Calculated properties

[HISS] tetragonal Au7AgGa2Sb2 in I4/mmm, neutral Sb-site vacancy (V_{Sb}), periodic cell with 24 atoms: density of states within about 0.4 eV of the Fermi energy = 0.300 states/eV per atom
[hybrid DFT (HSE06)] orthorhombic La3YSb4 in Cmmm, neutral He in an interstitial position (He_{i}), periodic cell with 32 atoms: density of states within about 0.4 eV of the Fermi energy = 0.081 states/eV per atom
[DFT (r2SCAN)] tetragonal MgSc3Ru2 in P4/mmm, Ag substitutional on Mg (Ag_{Mg}), doped with 25% silver: density of states within about 0.4 eV of the Fermi energy = 0.522 states/eV per atom
[DFT (PBEsol)] L12 MnPt3: density of states within about 0.4 eV of the Fermi energy = 0.855 states/eV per atom, maximum local spin moment = 3.695 Bohr magnetons; vs observed: ordered moment = 3.64 μB (Cu3Au type, for Mn)
[hybrid DFT (HSE06)] tetragonal Nb2PtSi2 in P4/mbm, neutral Nb-site vacancy (V_{Nb}), periodic cell with 30 atoms: density of states within about 0.4 eV of the Fermi energy = 0.366 states/eV per atom
[hybrid DFT (HSE06)] tetragonal Sr3Mg4Y in P4/mmm, neutral Y-site vacancy (V_{Y}), periodic cell with 32 atoms: density of states within about 0.4 eV of the Fermi energy = 0.728 states/eV per atom
[TM] tetragonal Cu2ZnAsS4 in I-42m, Te substitutional on S (Te_{S}), on 1 of 16 sublattice sites: density of states within about 0.4 eV of the Fermi energy = 0.374 states/eV per atom
[r2SCAN+SOC] tetragonal Sr2Pd4GeBi3 in P-4m2, neutral antisite Pd on the Bi sublattice (Pd_{Bi}) (5-fold site), periodic cell with 30 atoms: density of states within about 0.4 eV of the Fermi energy = 0.523 states/eV per atom
[r2SCAN+rVV10] orthorhombic Ni3CuAl4 in Pmmm: density of states within about 0.4 eV of the Fermi energy = 0.327 states/eV per atom
[optB88-vdW] hexagonal Zr6CoIn2 in P-62m, Hf substitutional on Zr (Hf_{Zr}) (13-fold site), on 1 of 18 sublattice sites: density of states within about 0.4 eV of the Fermi energy = 1.159 states/eV per atom
[N12-SX] orthorhombic FeAl6 in Cmcm: density of states within about 0.4 eV of the Fermi energy = 0.233 states/eV per atom
[DFT (r2SCAN)] TiPdGe in P31m, Mn substituting for Ti, 1 in 9: density of states within about 0.4 eV of the Fermi energy = 0.585 states/eV per atom, spin polarization near the Fermi level = 1.89 %, total spin moment ms of the cell = 3.378 Bohr magnetons, maximum local spin moment = 4.174 Bohr magnetons
[MGGAC] Sr4GaBi in C2/c, Pb substituting for Bi, 1 in 4: density of states within about 0.4 eV of the Fermi energy = 0.570 states/eV per atom
[DFT (LDA)] orthorhombic TaIr in Pmma: density of states within about 0.4 eV of the Fermi energy = 0.774 states/eV per atom
[WC] NbCr2Se6, 2D sheet: density of states within about 0.4 eV of the Fermi energy = 0.530 states/eV per atom, spin polarization near the Fermi level = 36.17 %, maximum local spin moment = 2.232 Bohr magnetons
[BEEF-vdW] HfTa2TiO8 in Cm, F substituting for O (site 4 of 8), 1 in 24: density of states within about 0.4 eV of the Fermi energy = 0.196 states/eV per atom